Computed values

Formula & Case & Method & Remark & Result \\
\hline
anatase TiO2 with 5 Hf for Ti in 8 formula units & one quasi-random cell, stress-free, space group P2, the ideal anatase cell's axes a ≤ b & DFT (LDA) & not checked against measurements; includes local shifts around the defects & avg. Ti polar shift ∥ a 0.002 Å; average polar displacement of Ti along b 0.002 Å; average polar shift of Ti in the c direction 0.000 Å; polarization P from ionic displacements and formal charges 0.1 μC/cm² \\
rutile-type TiO$_{2}$ with 1 Ga and 1 P substituted on the Ti sublattice per 8-formula-unit cell & lowest arrangement found, stress-free, space group Cm, the ideal rutile cell's axes a ≤ b & r2SCAN+rVV10 & not checked against measurements; functionals give different space groups; undoped rutile TiO2 comes out much too soft; includes local shifts around the defects & avg. Ti polar shift ∥ a 0.019 Å; average polar displacement of Ti along b 0.019 Å; average polar shift of Ti in the c direction 0.027 Å \\
coherent rutile TiO$_{2}$/ZrO$_{2}$ multilayer with periodic (100) stacking & 2 and 2 cation planes in turn, stress-free, space group Pc, the ideal rutile cell's axes & DFT-PBEsol & not checked against measurements; undoped rutile TiO2 comes out much too soft & avg. Ti polar shift ∥ a 0.000 Å; average polar displacement of Ti along b 0.007 Å; average polar shift of Ti in the c direction 0.241 Å \\
rutile-structured TiO$_{2}$ with 2 yttrium substituted for titanium and 1 missing oxygen atom per 8 formula units & lowest arrangement found, stress-free, space group Imm2, the ideal rutile cell's axes a ≤ b & r2SCAN+rVV10 & not checked against measurements; undoped rutile TiO2 comes out much too soft; includes local shifts around the defects & avg. Ti polar shift ∥ a 0.082 Å; average polar displacement of Ti along b 0.082 Å; average polar shift of Ti in the c direction 0.000 Å; polarization P from ionic displacements and formal charges 10.5 μC/cm² \\
rutile-structured TiO$_{2}$ with 2 neodymium substituted for titanium and 1 missing oxygen atom per 16 formula units & lowest arrangement found, stress-free, space group P1, the ideal rutile cell's axes a ≤ b & r2SCAN+rVV10 & not checked against measurements; the rutile cell is partly reconstructed; the rutile cell can't hold a distortion that may lower it; undoped rutile TiO2 comes out much too soft; includes local shifts around the defects & avg. Ti polar shift ∥ a 0.052 Å; average polar displacement of Ti along b 0.046 Å; average polar shift of Ti in the c direction 0.028 Å \\
perovskite BaTiO$_{3}$ with 2 substitutional Ga_Ti and 1 V_O in 8 formula units & lowest arrangement found, stress-free, space group P4mm, pseudocubic axes a ≤ b ≤ c & DFT (LDA) & not checked against measurements; includes local shifts around the defects & avg. Ti polar shift ∥ a 0.000 Å; average polar displacement of Ti along b 0.000 Å; average polar shift of Ti in the c direction 0.115 Å \\
rutile-phase TiO$_{2}$ doped substitutionally with 1 La in place of Ti and interstitially with 1 H per 16 formula units & lowest arrangement found, stress-free, space group P1, the ideal rutile cell's axes a ≤ b & DFT (LDA) & not checked against measurements; the rutile cell is partly reconstructed; the rutile cell can't hold a distortion that may lower it; undoped rutile TiO2 comes out much too soft; includes local shifts around the defects & avg. Ti polar shift ∥ a 0.004 Å; average polar displacement of Ti along b 0.024 Å; average polar shift of Ti in the c direction 0.028 Å \\
C-substituted perovskite SrTiO$_{3}$ (1 C on Ti sites per 4 formula units) & stress-free, space group P1, pseudocubic axes a ≤ b ≤ c & r2SCAN+rVV10 & not checked against measurements; omits the quantum motion that keeps real SrTiO3 non-polar; includes local shifts around the defects & avg. Ti polar shift ∥ a 0.103 Å; average polar displacement of Ti along b 0.138 Å; average polar shift of Ti in the c direction 0.063 Å \\
rutile-phase TiO$_{2}$ doped substitutionally with 1 Ga in place of Ti and interstitially with 1 H per 16 formula units & lowest arrangement found, stress-free, space group P1, the ideal rutile cell's axes a ≤ b & DFT-PBEsol & not checked against measurements; the rutile cell can't hold a distortion that may lower it; undoped rutile TiO2 comes out much too soft; includes local shifts around the defects & avg. Ti polar shift ∥ a 0.008 Å; average polar displacement of Ti along b 0.013 Å; average polar shift of Ti in the c direction 0.011 Å \\
(Pb + F)-doped rutile TiO$_{2}$ (8-f.u. cell, 1 Ti replaced with Pb, 2 O replaced with F) & lowest arrangement found, stress-free, space group Imm2, the ideal rutile cell's axes a ≤ b & DFT-PBEsol & not checked against measurements; undoped rutile TiO2 comes out much too soft; includes local shifts around the defects & avg. Ti polar shift ∥ a 0.017 Å; average polar displacement of Ti along b 0.017 Å; average polar shift of Ti in the c direction 0.000 Å; polarization P from ionic displacements and formal charges 4.7 μC/cm² \\
Zn-doped anatase TiO$_{2}$ with 1 Zn on the Ti sublattice and 2 H at interstitial sites per 8 f.u. & lowest arrangement found, stress-free, space group P1, the ideal anatase cell's axes a ≤ b & DFT (LDA) & not checked against measurements; includes local shifts around the defects & avg. Ti polar shift ∥ a 0.024 Å; average polar displacement of Ti along b 0.006 Å; average polar shift of Ti in the c direction 0.001 Å; polarization P from ionic displacements and formal charges 3.4 μC/cm² \\
periodic (110) heterostructure of alternating SrTiO$_{3}$ and BaZrO$_{3}$ perovskite layers & 2 and 2 cation planes in turn, stress-free, space group P2, pseudocubic axes a ≤ b & r2SCAN+rVV10 & not checked against measurements; its symmetry isn't settled; omits the quantum motion that keeps real SrTiO3 non-polar & avg. Ti polar shift ∥ a 0.000 Å; average polar displacement of Ti along b 0.000 Å; average polar shift of Ti in the c direction 0.192 Å \\
anatase-type TiO$_{2}$ with Ti-site co-doping by 1 Ca and 2 Ta per 8 formula units & lowest arrangement found, stress-free, space group P1, the ideal anatase cell's axes a ≤ b & DFT-PBEsol & not checked against measurements; includes local shifts around the defects & avg. Ti polar shift ∥ a 0.011 Å; average polar displacement of Ti along b 0.031 Å; average polar shift of Ti in the c direction 0.079 Å \\
Hf-substituted perovskite SrTiO$_{3}$ (1 Hf on Ti sites per 4 formula units) & (001) film at -1% biaxial strain, space group P4, pseudocubic axes a ≤ b & r2SCAN+rVV10 & not checked against measurements; functionals give different space groups; for one orientation of the dopants; omits the quantum motion that keeps real SrTiO3 non-polar; includes local shifts around the defects & avg. Ti polar shift ∥ a 0.000 Å; average polar displacement of Ti along b 0.000 Å; average polar shift of Ti in the c direction 0.086 Å \\
rutile TiO2 with 1 La for Ti and 1 V for Ti in 8 formula units & lowest arrangement found, stress-free, space group P1, the ideal rutile cell's axes a ≤ b & r2SCAN+rVV10 & not checked against measurements; the rutile cell is partly reconstructed; undoped rutile TiO2 comes out much too soft; includes local shifts around the defects & avg. Ti polar shift ∥ a 0.031 Å; average polar displacement of Ti along b 0.024 Å; average polar shift of Ti in the c direction 0.056 Å \\
(La, N) co-substituted perovskite SrTiO$_{3}$ (1 La on Sr sites and 1 N on O sites per 4 formula units) & lowest arrangement found, stress-free, space group P1, pseudocubic axes a ≤ b ≤ c & r2SCAN+rVV10 & not checked against measurements; omits the quantum motion that keeps real SrTiO3 non-polar; includes local shifts around the defects & avg. Ti polar shift ∥ a 0.019 Å; average polar displacement of Ti along b 0.034 Å; average polar shift of Ti in the c direction 0.026 Å \\